Calculated properties

According to r²SCAN+rVV10, Cs2PaCl6 (cesium hexachloroprotactinate(IV)) (Fm-3m) has a calculated band gap of 1.3 eV. According to r2SCAN meta-GGA, ordered Ba0.5Sr0.5TiN2 (P4mm) has a static permittivity of 28. At the an optimally tuned hybrid (PBE-based) level, La4O4Se3 (Amm2) shows a tuned share of exact exchange at short range of 29.9 % and a spread of the Wannier function that it's tuned on of 2.66 Å². According to r2SCAN meta-GGA, Y2Ru3Ga (R-3m) (remark: the magnetic order is undecided) has a net moment of 0.3 μB per atom. According to r²SCAN+rVV10, CsI2O5F (Cm) has a static permittivity of 7. At the r²SCAN+rVV10, averaged at 300 K level, ordered In0.5Ga0.5S (R3m) shows a mean hole mass of 0.48 mₑ. At the r²SCAN+rVV10 level, K4AgBr5 (I4/m) shows a calculated least direct gap of 3.38 eV. At the PBEsol against the same mixture level, NbBe2B2 (I4/mmm) (compare: mixture) shows an energy in PBEsol above the mixture of its competing phases of 5 meV per atom. At the HSE06 hybrid DFT level, TlVO3 (thallium(I) metavanadate) (Cm) shows a calculated band gap of 2.1 eV. At the r2SCAN meta-GGA level, Ti2Rh (I4/mmm) shows a highest vibration at Γ, without the longitudinal shift of 353 cm⁻¹, a lowest optical vibration of 174 cm⁻¹ and a root-mean-square frequency of the vibrations of 203 cm⁻¹. According to r2SCAN meta-GGA, Sb16O21 (P-43m) (non-spin-polarized) has an energy of formation of -1.3 eV per atom. According to r²SCAN, of the electrons alone, at long wavelengths, Sb2(AsO4)(PO4) (Pm) has a refractive index of 1.891 and a birefringence of 0.224.